Within DFT-HSE06, the vacancy–hydrogen complex (Vac_Si–Hᵢ) in 3C-SiC (3C polytype, charge -1, spin 1, about C3v symmetry, nucleus: C with 1 H at 1.10 Å and 3 Si at 1.86 Å, 3.31 Å from the atom with the most spin) is found to have a ¹³C Fermi contact term a of -5.95 MHz, an anisotropic ¹³C HFC A_aniso (A∥ = A_iso + 2A_aniso) of -0.12 MHz, a net unpaired spin inside the atomic Voronoi polyhedron of 0.004 electrons, a site-projected net spin of s character (PAW sphere) of -0.001 electrons and a p-orbital spin population in the atom's PAW sphere of 0.003 electrons.